Formula & Space group & Method & Result \\
\hline
Ba4SrCaO6 & C2/m & HSE06 & density 5.566 g/cm³; mean distance to the nearest neighbour 2.584 Å; lattice constant a 6.548 Å; lattice constant b 11.45 Å; lattice constant c 6.542 Å; β of the conventional cell 109.9 ° \\
monoclinic BaSrLaO3 (barium strontium lanthanum oxide) & #15 & r2SCAN & density 6.225 g/cm³; mean distance to the nearest neighbour 2.518 Å; lattice constant a 6.479 Å; lattice constant b 11.20 Å; lattice constant c 6.417 Å; β of the conventional cell 109.3 ° \\
Ag4Si2Te5Se & Cm & r2SCAN & density 5.661 g/cm³; mean distance to the nearest neighbour 2.575 Å; lattice constant a 7.677 Å; lattice constant b 13.01 Å; lattice constant c 7.658 Å; β of the conventional cell 112.5 ° \\
orthorhombic Sc2Mn2PbSi (scandium manganese lead silicide) & #74 & r2SCAN & density 6.145 g/cm³; mean distance to the nearest neighbour 2.768 Å; lattice constant a 5.710 Å; lattice constant b 5.749 Å; lattice constant c 14.33 Å; mean distance from Pb to its 9 nearest neighbours 2.874 Å \\
Y4Co3NiSn2 & Cm & r2SCAN & density 6.686 g/cm³; mean distance to the nearest neighbour 2.636 Å; lattice constant a 7.670 Å; lattice constant b 7.676 Å; lattice constant c 7.248 Å; β of the conventional cell 105.3 ° \\
TaNbCo2P2 & Pmn21 & r2SCAN & density 10.02 g/cm³; mean distance to the nearest neighbour 2.337 Å; lattice constant a 3.571 Å; lattice constant b 6.095 Å; lattice constant c 6.906 Å; mean distance from Ta to its 13 nearest neighbours 2.738 Å \\
monoclinic La4Al3InSe8 (lanthanum aluminum indium selenide) & #8 & HSE06 & density 5.715 g/cm³; mean distance to the nearest neighbour 2.651 Å; lattice constant a 11.85 Å; lattice constant b 8.417 Å; lattice constant c 9.983 Å; β of the conventional cell 126.2 ° \\
monoclinic Bi4As4Se8TeS3 & #6 & rev-vdW-DF2 & density 6.425 g/cm³; mean distance to the nearest neighbour 2.718 Å; lattice constant a 6.878 Å; lattice constant b 3.968 Å; lattice constant c 19.02 Å; β of the conventional cell 97.39 ° \\
PbGeSi3 & Imm2 & r2SCAN & density 5.048 g/cm³; mean distance to the nearest neighbour 2.437 Å; lattice constant a 4.062 Å; lattice constant b 20.32 Å; lattice constant c 5.804 Å; mean distance from Pb to its 4 nearest neighbours 2.634 Å \\
orthorhombic Co2Cu4AgAl intermetallic & #25 & r2SCAN & density 8.412 g/cm³; mean distance to the nearest neighbour 2.540 Å; lattice constant a 2.674 Å; lattice constant b 3.510 Å; lattice constant c 10.66 Å; mean distance from Cu to its 12 nearest neighbours 2.594 Å \\
tetragonal TaTi2Nb12 intermetallic & #87 & r2SCAN & density 8.615 g/cm³; mean distance to the nearest neighbour 2.817 Å; lattice constant a 7.356 Å; lattice constant c 9.913 Å; mean distance from Ti to its 14 nearest neighbours 3.045 Å; mean distance from Ta to its 14 nearest neighbours 3.049 Å \\
cubic Pb2HfNbO6 (lead hafnium niobium oxide) & #225 & PBEsol & density 9.606 g/cm³; mean distance to the nearest neighbour 2.187 Å; lattice constant a 8.146 Å; mean distance from Pb to its 12 nearest neighbours 2.880 Å \\
orthorhombic Fe2Co2Pd4As3P & #42 & r2SCAN & density 9.336 g/cm³; mean distance to the nearest neighbour 2.280 Å; lattice constant a 7.327 Å; lattice constant b 7.377 Å; lattice constant c 11.99 Å; mean distance from P to its 5 nearest neighbours 2.207 Å \\
monoclinic Au2AgPd7Sn2 intermetallic & #8 & PBEsol & density 12.82 g/cm³; mean distance to the nearest neighbour 2.761 Å; lattice constant a 6.016 Å; lattice constant b 9.066 Å; lattice constant c 7.206 Å; β of the conventional cell 102.0 ° \\
monoclinic Fe2RuCo5Ni2 intermetallic & #8 & PBEsol & density 9.616 g/cm³; mean distance to the nearest neighbour 2.436 Å; lattice constant a 15.21 Å; lattice constant b 2.496 Å; lattice constant c 5.885 Å; β of the conventional cell 105.0 ° \\
orthorhombic La3Pd3PtGa4 intermetallic & #44 & PBEsol & density 8.793 g/cm³; mean distance to the nearest neighbour 2.709 Å; lattice constant a 4.018 Å; lattice constant b 4.393 Å; lattice constant c 25.89 Å; mean distance from Pd to its 3 nearest neighbours 2.528 Å \\
orthorhombic CuC4N3 & #46 & HSE06+D3 & density 2.169 g/cm³; mean distance to the nearest neighbour 1.281 Å; lattice constant a 7.749 Å; lattice constant b 10.73 Å; lattice constant c 5.659 Å; mean distance from Cu to its 3 nearest neighbours 1.912 Å \\
monoclinic Ca4H3F5 & #6 & HSE06 & density 2.912 g/cm³; mean distance to the nearest neighbour 2.303 Å; lattice constant a 5.943 Å; lattice constant b 3.573 Å; lattice constant c 6.937 Å; β of the conventional cell 90.14 ° \\
orthorhombic Bi2S2Te & #69 & r2SCAN & density 7.253 g/cm³; mean distance to the nearest neighbour 2.935 Å; mean distance from S to its 4 nearest neighbours 2.738 Å \\
MgZnGe4O10 & C2 & HSE06 & density 4.981 g/cm³; mean distance to the nearest neighbour 1.793 Å; lattice constant a 7.201 Å; lattice constant b 8.149 Å; lattice constant c 7.011 Å; β of the conventional cell 118.9 ° \\
triclinic Li2AlGaSeTe3 & #1 & PBEsol & density 4.273 g/cm³; mean distance to the nearest neighbour 2.525 Å; lattice constant a 6.169 Å; lattice constant b 6.290 Å; lattice constant c 7.170 Å; mean distance from Al to its 4 nearest neighbours 2.565 Å \\
rhombohedral Cd2SiGeO6 & #146 & HSE06 & density 6.442 g/cm³; mean distance to the nearest neighbour 1.890 Å; lattice constant a 5.000 Å; lattice constant c 15.05 Å; mean distance from Si to its 6 nearest neighbours 1.809 Å; mean distance from Ge to its 6 nearest neighbours 1.902 Å \\
orthorhombic SrLaCuS3 (strontium lanthanum copper sulfide) & #63 & r2SCAN & density 4.492 g/cm³; mean distance to the nearest neighbour 2.551 Å; lattice constant a 4.055 Å; lattice constant b 12.97 Å; lattice constant c 10.86 Å; mean distance from Sr to its 6 nearest neighbours 3.061 Å \\
GeSnC3 & Imm2 & r2SCAN & density 6.107 g/cm³; mean distance to the nearest neighbour 1.797 Å; lattice constant a 3.199 Å; lattice constant b 16.20 Å; lattice constant c 4.773 Å; mean distance from Sn to its 4 nearest neighbours 2.172 Å \\